- Si2(CN2)N2 [No. 41], nitrogen antisite on the silicon site: r2SCAN with HSE06 band edges number of unpaired electrons (q = +1) 0.00, number of unpaired electrons (q = 0) 1, number of unpaired electrons (q = -1) 0.00, number of unpaired electrons (q = -2) 1, number of unpaired electrons (q = -3) 0.00
- La2CuS4 [P21/c], (11-1) surface, ending in S over Cu (out of CuS), S (out of CuS), S, La, S, La and S, from the bulk band edges: HSE electron affinity 2.92 eV
- rock-salt TiC [Fm-3m], dilute P solute: r²SCAN (remark: it replaces C; with a chemical potential of -0.93 eV for the replaced atom) ΔH_sol (elemental solute reference) -0.01 eV
- rhenium oxide tetrafluoride [No. 15], (0 0 1)-oriented surface, O termination above F and ReF2, from the bulk band edges: r2SCAN+rVV10 valence band maximum below the vacuum level 6.85 eV